Calculations on tetragonal InAl2Fe2Mn [I4/mmm, no. 139] with DFT (PBEsol) yield a crystal density of 7.052 g/cc, an average nearest-neighbor distance ⟨dNN⟩ of 2.539 Å, an a of 4.052 Å, a c lattice constant of 19.24 Å, an average distance between Al and its 8 nearest neighbours of 2.558 Å and an average distance between In and its 8 nearest neighbours of 2.646 Å.
Calculations on orthorhombic Al4NP3 [Amm2, no. 38] with DFT (r2SCAN) yield a crystal density of 2.535 g/cc, an average nearest-neighbor distance ⟨dNN⟩ of 2.146 Å, an a of 3.673 Å, a cell length b of 7.386 Å, a c lattice constant of 10.38 Å and a mean radius of the first coordination shell around the aluminum site of 2.212 Å.